Simulation summary

We ran r2SCAN on FeNi₈Ga₃ (Immm) and found that its heat of formation is -0.26 eV atom⁻¹.
We ran r2SCAN on KGdOF₂ (Pnma) and found that its heat of formation is -3.47 eV atom⁻¹.
When NdSm2Ta3O12 (C2/c) is calculated with r2SCAN, the heat of formation is -3.52 eV atom⁻¹.
We ran HSEsol on Tl₂Mg₂₄Te₁₃Se₁₃ (R3) and found that its heat of formation is -1.10 eV atom⁻¹.
We ran r2SCAN on Ac₂MgTiO₆ (R-3) and found that its heat of formation is -3.57 eV atom⁻¹.
When ZnAlPSe (R3m) is calculated with r2SCAN+rVV10, the heat of formation is -0.76 eV atom⁻¹.
We ran r2SCAN on HfNbC₂ (P6₃/mmc) and found that its heat of formation is -0.82 eV atom⁻¹.
We ran r2SCAN on CaHf₂SiO₇ (Cmcm) and found that its heat of formation is -3.51 eV atom⁻¹.
We ran r2SCAN+U on Tl2Ba5Fe5(SO4)12 (P-1) and found that its heat of formation is -1.96 eV atom⁻¹.
We ran r2SCAN+rVV10 on Rh5CuIn6 (P-3m1) and found that its heat of formation is -0.42 eV atom⁻¹.
We ran r2SCAN on CaMgHf2O6 (Pmc21) and found that its heat of formation is -3.49 eV atom⁻¹.
We ran r2SCAN on PbO₂ (plumbic oxide) (Pbca) and found that its heat of formation is -0.91 eV atom⁻¹. Measurements on PbO2 (tetragonal, P42/mnm) find a formation enthalpy of -277.4 kJ/mol (298 K).
We ran r2SCAN+rVV10 on Co₂As₂TeSe (P2₁) and found that its heat of formation is -0.28 eV atom⁻¹.
When VW₄Pb (P4/nmm) is calculated with r2SCAN, the heat of formation is 0.08 eV atom⁻¹.
We ran r2SCAN on Sc₄ZrN₅ (Immm) and found that its heat of formation is -2.17 eV atom⁻¹.
We ran r2SCAN on MgHf16Ni31Al16 (I-43m) and found that its heat of formation is -0.61 eV atom⁻¹.
When RbNa₂Cu₃P₂ (R-3m) is calculated with r2SCAN, the heat of formation is -0.42 eV atom⁻¹.
We ran r2SCAN on MgZrAs₂ (P6₃mc) and found that its heat of formation is -1.01 eV atom⁻¹.
When NaSc₆N₂ (P-3m1) is calculated with PBEsol, the heat of formation is -0.89 eV atom⁻¹.
When Ce₂Ho₃Pa₃O₁₆ (P-4m2) is calculated with HSE06, the heat of formation is -3.79 eV atom⁻¹.
We ran r2SCAN on ScNiAl (Cmcm) and found that its heat of formation is -0.62 eV atom⁻¹.
We ran r2SCAN+U on CoGe₄O₁₀ (P4₂/mnm) and found that its heat of formation is -1.70 eV atom⁻¹.
When AcZrO₂N (Pc) is calculated with r2SCAN, the heat of formation is -3.04 eV atom⁻¹.
We ran r2SCAN on MgTiON (P4/nmm) and found that its heat of formation is -2.44 eV atom⁻¹.
When CsCuThSe₃ (Cmcm) is calculated with HSE06, the heat of formation is -1.55 eV atom⁻¹.
We ran HSEsol on Cu₁₆CdBe₇SnSi₇Te₃₂ (Cm) and found that its heat of formation is -0.25 eV atom⁻¹.
We ran r2SCAN+rVV10 on SiTeS (P21/c) and found that its heat of formation is -0.39 eV atom⁻¹.
When BaTm₂O₄ (Pnma) is calculated with r2SCAN, the heat of formation is -3.67 eV atom⁻¹.
We ran r2SCAN+rVV10 on InNbMoO₇ (P-3) and found that its heat of formation is -2.25 eV atom⁻¹.
We ran r2SCAN on BaY₂Hf₃Te₃ (I4/mmm) and found that its heat of formation is -1.00 eV atom⁻¹.
We ran r2SCAN on Hf₂Zr₂MoC₅ (C2/m) and found that its heat of formation is -0.81 eV atom⁻¹.
When BeGe2Si28N40 (Pm) is calculated with r2SCAN, the heat of formation is -1.18 eV atom⁻¹.